Computed values

| compound | symmetry | case | functional | remark | energy of substitution [eV] |
|---|---|---|---|---|---|
| Cs3HSe2O8 | C2/m, monoclinic | K(Cs) center (9-fold site), on 1 of 6 sublattice sites | r2SCAN | doubtful: the cells may differ in a second way, such as a distortion that only some of them made, so their differences needn't come from the stated change | 0.2 |
| α-magnesium silver antimonide | - | Cd(Ag) center (9-fold site), on 1 of 8 sublattice sites | r2SCAN-L | doubtful: it includes the strain energy of another functional's geometry | 0.6 |
| MoCu2Al6 | P-3m1, trigonal | W(Mo) center, on 1 of 4 sublattice sites | MACE-MPA-0 (machine-learned potential) | - | 0.5 |
| Sn2Ge5 | Cm | As substituting for Ge (site 3 of 10), 1 in 30 | OFR2 | doubtful: it includes the strain energy of another functional's geometry | 0.2 |
| A15 Ta3Au | - | Cu(Au) center, on 1 of 8 sublattice sites | PET-OMat-S (machine-learned potential) | - | 0.6 |
| TiMo4 | R-3m | Ag substituting for Ti, 1 in 7 | PBEsol | - | 2.6 |
| In2Al3PAs4 | I-4m2 | Si substituting for As (site 1 of 2), 1 in 12 | PBEsol | - | 1.7 |
| FrVN2 | Fd-3m, cubic | Ta(V) center, on 1 of 8 sublattice sites | PET-MAD-S 1.6 (machine-learned potential) | - | -0.7 |